Q: What does ωB97X-D3(BJ) give for the transition state for the gas-phase ligand-exchange reaction SnCl2 + SiF4 → SnClF + SiClF3 (singlet PES, step 1/2)?
A: The length of the Sn–Cl bond that is cleaved in the reaction is 2.55 Å, the Mayer bond order (MBO) of the Sn–Cl bond cleaved during the reaction is 0.56, the length of the Si–F bond that is cleaved in the reaction is 1.74 Å, the Mayer bond order (MBO) of the Si–F bond cleaved during the reaction is 0.76, the Sn–F distance (bond formed in the reaction) is 2.23 Å and the MBO of the Sn–F bond that forms in the reaction is 0.28.